Calculated properties

HfZrGa$_{6}$ (space group No. 123), Ga-site Al (next to 8 Ga and 4 Hf), substitution level 1/24 / BEEF-vdW (remark: doubtful: it includes the strain energy of another functional's geometry) / energy of substitution: -0.1 eV
Ti$_{2}$ZnSn (space group No. 123), Sn-site Sb, substitution level 1/8 / hybrid DFT (HSE06) / energy of substitution: -0.3 eV
LaYBi$_{2}$ (space group No. 166), Bi-site Ge, substitution level 1/14 / DFT-PBEsol / energy of substitution: 0.7 eV
SrCa2YPt (space group P2/m), K substituting for Sr, 1 in 6 / TM (remark: doubtful: it includes the strain energy of another functional's geometry) / energy of substitution: 0.5 eV